formula, symmetry, system, method, remark, E_form [eV atom⁻¹], experiment
Mg₂Sc₂S₂Se₃, "P-3m1, trigonal", -, r²SCAN+D3(BJ), -, -1.67, -
Ra₃Sr₃S₅O, "Cm, monoclinic", -, DFT-HSE06, doubtful: it includes the strain energy of another functional's geometry, -2.18, -
Ta₄Pt, "C2/m, monoclinic", -, DFT-PBEsol, -, -0.21, -
CaMgAsCl, "R-3m, rhombohedral", -, vdW-DF3-opt1, -, -1.63, -
BaSr2CaSe4, P2/m, -, PET-OMat-S (machine-learned potential), -, -2.01, -
Pb5S2Te3, C2/m, -, DFT-PBEsol, doubtful: it relaxed to a cell whose proportions differ from the given one's by over 8%, -0.43, -
Ca2Au, I4/mmm, -, DFT-PBEsol, -, -0.55, -
Ti₃SbGa₂N₂, "P3m1, trigonal", -, r²SCAN+SOC, -, -0.86, -
BaNbP₂O₈, "C2/m, monoclinic", -, MACE-MPA-0 (machine-learned potential), -, -2.72, -
B₇P₄Sb₃, "R3m, rhombohedral", -, PBEsol+D3, doubtful: it includes the strain energy of another functional's geometry, 0.03, -
TiPSe, "Immm, orthorhombic", -, DFT-r2SCAN, -, -1.06, -
Ge₂Bi₂O₅, "P-3m1, trigonal", -, DFT (LDA), -, -1.02, -
Ba₆ZrSe₅S₃, "Fmm2, orthorhombic", -, MACE-MPA-0 (machine-learned potential), -, -1.92, -
AgCdHgGaTe₄, "I-4, tetragonal", -, PET-OMAD-S (machine-learned potential), -, -0.23, -
Ba₃SrTaNbS₉, "P3m1, trigonal", -, DFT-r2SCAN, -, -1.81, -
Ag₂AlGaO₄, "P-3m1, trigonal", "m/n superlattice, m = 1, n = 1", DFT-PBEsol, -, -1.69, -
Mg₄STe₂Se, "Pm, monoclinic", -, TM, -, -1.05, -
BaCaIr2Ge6, Amm2, -, DFT-PBEsol, -, -0.56, -
Cd₅SSe₂Te₂, "R3m, rhombohedral", -, DFT-HSE06, -, -0.50, -
BaCaF2, R-3m, -, DFT (LDA), -, -3.11, -
CsNa₂As, "R3m, rhombohedral", -, revTPSS, doubtful: it includes the strain energy of another functional's geometry, -0.38, -
hexagonal La2O3, P-3m1, -, r²SCAN+rVV10, -, -3.74, formation enthalpy = -1795 kJ/mol
Mg2BeZnSe4, I-42m, -, DFT-PBEsol, -, -0.94, -
SrYZn2Ga2, P-3m1, -, SevenNet-l3i5 (machine-learned potential), -, -0.51, -
Ba2Ga4Se3STe4, Pm, -, DFT-r2SCAN, -, -1.11, -
TiCu2Zn, Fm-3m, -, DFT-HSE06, doubtful: it includes the strain energy of another functional's geometry, -0.14, -
Heusler Rh₂CuSn, -, -, DFT-r2SCAN, -, -0.37, -
Sn6Si5Ge, Cm, -, DFT-PBEsol, doubtful: it relaxed to a cell whose proportions differ from the given one's by over 8%, 0.09, -
Mg2SiO4, Fddd, -, r²SCAN+D3(BJ)-ATM, -, -3.02, "Mg2SiO4 (olivine, Pnma): formation enthalpy = -508.2 kcal/mol, or -3.148 eV/atom (298 K)"
NiCo₂Sn₂, "P3m1, trigonal", -, DFT (LDA), -, -0.11, -
TiSTe, "R-3m, rhombohedral", -, vdW-DF-cx, doubtful: it includes the strain energy of another functional's geometry, -1.22, -
TiRuRhAl, "P4mm, tetragonal", -, TPSS, -, -0.91, -